First-principles data

| compound | symmetry | system | expt. | theory | remark | result |
|---|---|---|---|---|---|---|
| Cs₂S₃ | #36 | - | - | vdW-DF-C09 | - | calculated band gap 1.4 eV |
| ordered RuGe₀.₅Si₀.₅ | #4 | - | - | PBE | - | bulk modulus B 188 GPa |
| PbBi2TiO6 | R3 | neutral Li interstitial, 30-atom cell | - | PBEsol | - | maximum host-atom displacement 0.586 Å |
| TiS | - | (11-20) slab, thickness of about 11 Å, with substitution of the outermost S by Te | - | PBEsol | - | work function 3.8 eV |
| AlSc₂N₃ | #164 | neutral Sc-on-Al antisite defect, 24-atom supercell, elemental reference states | - | PET-OMat-S (machine-learned potential) | - | defect formation energy -1.2 eV |
| Rb₅H₄Cl | #139 | (001)-oriented surface, slab thickness = 6.2 Å | - | HSE06@PBE | - | calculated smallest direct gap 3.657 eV |
| TiSiGe | Fdd2 | (100) surface, 6.1 Å film | - | PBE | - | calculated band gap 0.0 eV |
| InGa2Al3Sb6 | C2 | - | - | PBE | - | me* 0.03 mₑ |
| GaAl₂B₃N₃P₃ | #157 | neutral P vacancy, 36-atom supercell, elemental reference states | - | PET-OMat-S+D3(BJ) (machine-learned potential) | - | defect formation energy 5.8 eV |
| zinc-blende GaSb | #216 | (110)-oriented surface, slab thickness = 8.6 Å | electron affinity 4.06 eV (single crystal, (110) face, photoelectric threshold minus gap) | PBEsol | - | conduction band minimum below the vacuum level 4.0 eV |
| CuCo | #194 | (10-10)-oriented surface, slab thickness = 8.5 Å | - | RPBE | doubtful: it includes the strain energy of another functional's geometry | γ_surf 1.9 J m-2 |
| Au | #225 | (111)-oriented surface, slab thickness = 4.7 Å | - | PBE | - | density of states within about 0.2 eV of the Fermi energy 0.300 states/eV per atom |
| BiF₅ | #87 | neutral F vacancy (1-fold site), 24 atoms/cell | - | HSE06@PBE | - | calculated widest DOS gap near the Fermi level EF 3.443 eV; calculated highest occupied to lowest unoccupied eigenvalue gap 1.473 eV; net spin magnetic moment per cell 1 μ_B; maximum local spin moment 0.209 μ_B |
| L11 CuNi | - | (10-10)-oriented surface, slab thickness = 3.6 Å | - | AM05 | - | density of states within about 0.2 eV of the Fermi energy 1.395 states/eV per atom; spin polarization near the Fermi level -68.79 %; maximum local spin moment 0.592 μ_B |
| ordered In₀.₂₅Ga₀.₇₅P₀.₇₅As₀.₂₅ | #38 | - | - | PBE | - | calculated band gap 0.3 eV |
| tetrataenite (FeNi) | - | (110)-oriented surface, slab thickness = 7.0 Å | - | PBEsol | - | γ_surf 2.8 J m-2 |